Computed values

Crystal	Method	Remark	Thermochemical threshold energy at 0 K [eV]
dissociative ionization of gaseous MoF(OH) by electron impact to give MoF + OH⁺ + 2 e⁻	r²SCAN-D4//ωB97X-D3(BJ)	not checked against measurements	17.10
gas-phase dissociative ionization e⁻ + InH2Me → InH2⁺ + CH3 + 2 e⁻	ωB97M-V//ωB97X-D3(BJ)	not checked against measurements	9.41
formation of the AsO⁺/O⁻ ion pair in electron collisions with free AsO2 molecules	PBE0-D3(BJ)//ωB97X-D3(BJ)	not checked against measurements	10.74
gas-phase dissociative ionization e⁻ + SnH(vinyl) → Sn(vinyl) + H⁺ + 2 e⁻	r²SCAN-D4//ωB97X-D3(BJ)	not checked against measurements	16.16
the gas-phase dissociative ionization e⁻ + SiMe3Br → SiMe2Br + CH3⁺ + 2 e⁻	CCSD(T)//ωB97X-D3(BJ)	not checked against measurements	13.73
gas-phase ion-pair formation e⁻ + La(iPrCp)2 → La(iPrCp)⁺ (rearranged) + iPrCp⁻ + e⁻	r²SCAN-D4//ωB97X-D3(BJ)	not checked against measurements	7.00
Cl-atom loss on electron ionization of gaseous SnFCl (products: SnF⁺ + Cl + 2 e⁻)	ωB97M-V//ωB97X-D3(BJ)	not checked against measurements	11.26
gas-phase dissociative ionization e⁻ + YH(OMe)2 → Y(OMe)2⁺ + H + 2 e⁻	B2GP-PLYP-D3(BJ)//ωB97X-D3(BJ)	not checked against measurements	8.27
gas-phase dissociative electron attachment e⁻ + MoCpCl2 → MoCpCl⁻ + Cl	r²SCAN-D4//ωB97X-D3(BJ)	not checked against measurements	3.29
F-atom loss on electron ionization of gaseous RuO2F (products: RuO2⁺ + F + 2 e⁻)	CCSD(T)//ωB97X-D3(BJ)	not checked against measurements; some of this molecule's thresholds have a large triples correction	13.97
SeCl2 + O⁻ channel of DEA to gaseous SeOCl2	r²SCAN-D4//ωB97X-D3(BJ)	not checked against measurements	2.48
the gas-phase dissociative electron attachment e⁻ + WO2(OH)2 → WO(OH)2 + O⁻	r²SCAN-D4//ωB97X-D3(BJ)	not checked against measurements	5.89
F-atom loss on electron ionization of gaseous SiF2(NH3) (products: SiF(NH3)⁺ + F + 2 e⁻)	B2GP-PLYP-D3(BJ)//ωB97X-D3(BJ)	not checked against measurements	12.35
gas-phase dissociative electron attachment e⁻ + GaH(OMe) → GaH⁻ + OCH3	PBE0-D3(BJ)//ωB97X-D3(BJ)	not checked against measurements	2.05
the gas-phase dissociative electron attachment e⁻ + ZrCl(OH)2 → Zr(OH)2 + Cl⁻	CCSD(T)//ωB97X-D3(BJ)	not checked against measurements; a ground state's spin is unsure	1.96
gas-phase dissociative electron attachment e⁻ + Rh(C5Me5)(CO) → Rh(CO) + C5Me5⁻	B2GP-PLYP-D3(BJ)//ωB97X-D3(BJ)	not checked against measurements; a ground state's spin is unsure	1.99